Simulation summary

Q: What does ωB97X-D3(BJ) give for the gas-phase oxygen transfer Ir(MeCp) + N2O → IrO(MeCp) + N2?
A: The Hirshfeld partial charge on the Ir atom of the first reactant is 0.03 e, the N–O bond length (reacting bond, second reactant) is 1.18 Å, the Mayer bond order (MBO) of the reactive N–O bond in the second reactant is 1.74 and the N Hirshfeld charge (reaction site, second reactant) is 0.22 e.

Task: estimate the ωB97X-D3(BJ) result for the gas-phase oxidative-addition reaction [Ir(acac)(CO)2] + HI → [IrH(acac)I(CO)2] (acac: acetylacetonate).
Answer: Hirshfeld partial charge on the Ir atom of the first reactant 0.09 e, I–H bond length (reacting bond, second reactant) 1.61 Å, Mayer bond order (MBO) of the reactive I–H bond in the second reactant 0.99 and I Hirshfeld charge (reactant 2) -0.06 e

Q: What does ωB97X-D3(BJ) give for the gas-phase activation of SiH4 by Ir(Me-amd)(CO)2 to give the oxidative addition product IrH(Me-amd)(SiH3)(CO)2 (Me-amd: N,N'-dimethylacetamidinate)?
A: The Hirshfeld partial charge on the Ir atom of the first reactant is 0.06 e, the Si–H bond length (reacting bond, second reactant) is 1.48 Å, the Mayer bond order (MBO) of the reactive Si–H bond in the second reactant is 0.96 and the Si Hirshfeld charge (reactant 2) is 0.29 e.

Q: What does ωB97X-D3(BJ) give for the vapor-phase oxidative addition (OA) step Ir(CH2CHCH2)(CO)2 + SiH2Cl2 → IrH(CH2CHCH2)(SiHCl2)(CO)2?
A: The Hirshfeld partial charge on the Ir atom of the first reactant is 0.00 e, the Si–H bond length (reacting bond, second reactant) is 1.47 Å, the Mayer bond order (MBO) of the reactive Si–H bond in the second reactant is 0.94 and the Si Hirshfeld charge (reactant 2) is 0.35 e.

Q: What does ωB97X-D3(BJ) give for the gas-phase oxidative-addition reaction [Ir(acac)(CO)] + NH3 → [IrH(acac)(NH2)(CO)] (acac: acetylacetonate)?
A: The Hirshfeld partial charge on the Ir atom of the first reactant is 0.11 e, the N–H bond length (reacting bond, second reactant) is 1.01 Å, the Mayer bond order (MBO) of the reactive N–H bond in the second reactant is 1.00 and the N Hirshfeld charge (reactant 2) is -0.33 e.

Task: estimate the ωB97X-D3(BJ) result for the vapor-phase oxidative addition (OA) step IrCl(CO)3 + H2O → IrH(OH)Cl(CO)3.
Answer: Hirshfeld partial charge on the Ir atom of the first reactant 0.00 e, O–H bond length (reacting bond, second reactant) 0.96 Å, Mayer bond order (MBO) of the reactive O–H bond in the second reactant 1.00 and O Hirshfeld charge (reactant 2) -0.33 e

Q: What does ωB97X-D3(BJ) give for the vapor-phase oxidative addition (OA) step IrCl(CO)2 + SiH2Cl2 → Ir(SiH2Cl)Cl2(CO)2?
A: The Hirshfeld partial charge on the Ir atom of the first reactant is 0.11 e, the Si–Cl bond length (reacting bond, second reactant) is 2.04 Å, the Mayer bond order (MBO) of the reactive Si–Cl bond in the second reactant is 1.18 and the Si Hirshfeld charge (reactant 2) is 0.35 e.

Task: estimate the ωB97X-D3(BJ) result for the gas-phase oxidative addition Ir(acac)(CO)2 + NH3 → IrH(acac)(NH2)(CO)2 (acac: acetylacetonate).
Answer: Hirshfeld partial charge on the Ir atom of the first reactant 0.09 e, N–H bond length (reacting bond, second reactant) 1.01 Å, Mayer bond order (MBO) of the reactive N–H bond in the second reactant 1.00 and N Hirshfeld charge (reactant 2) -0.33 e